Formula & Symmetry & Theory & Result \\
\hline
orthorhombic KNaPtO2 & Pmmn, orthorhombic & r2SCAN & crystal density 6.19 g cm⁻³; E_compound − E_competing phases 35 meV/atom; energy of cohesion 3.85 eV atom⁻¹ \\
rhombohedral Mg3InAsSe3 & R3m, rhombohedral & r2SCAN & elastic shear modulus 20 GPa; E 53 GPa \\